Simulation summary

r2SCAN+SOC predicts that Cu2InGaSe2S2 (#42) has a V/N of 21.4 Å^3/atom.